formula & case & theory & remark & log10 of the net rate per site in s⁻¹ at 150 °C, ignoring competing reactions & log10 of the net rate per site in s⁻¹ at 250 °C, ignoring competing reactions & log10 of the net rate per site in s⁻¹ at 350 °C, ignoring competing reactions & log10 of the net rate per site in s⁻¹ at 450 °C, ignoring competing reactions \\
\hline
methylated a-SiO$_{2}$ (SiOCH model) with 2.8 Si-CH$_{3}$ and 1.4 OH per nm² & reaction C3H9Si* + NH3 → C3H11NSi + H* at a full inhibitor layer of (dimethylamino)trimethylsilane (bound by SiMe3(NMe2) + H* → SiC3H9* + C2H7N; 0.7 per nm²), 1.45 nm² supercell, gas pressure 10 Pa & transition-state theory on r2SCAN+rVV10 & this method missed its lab check on layers' densities and losses; one patch of a glass that a learned potential made; the slab may have a lower form & -13.1 & -10.6 & -8.8 & -7.5 \\